Formula  Case  Functional  Remark  Smallest bond length d(Ti–Cl) [angstrom]  Distance from Ti to its farthest bonded Cl neighbor [angstrom]  Distance from Ti to the nearest surface Ge atom [angstrom]  Ti-Ge bond length to surface (max) [angstrom]  Height above the topmost non-hydrogen atom of the adsorbate-free surface [angstrom]
adsorbate-free Ge(100) with buckled Ge-Ge dimers in a p(2×2) arrangement  Ti atom (in Cl3Ti; bonded to 3 Cl, and to 2 Ge of the surface) of the adsorbed product of the step TiCl4 → TiCl3* + Cl*, adsorbed at an areal density of 0.78/nm²  r2SCAN+rVV10  the product may have lower forms  2.17  2.36  2.50  3.00  1.2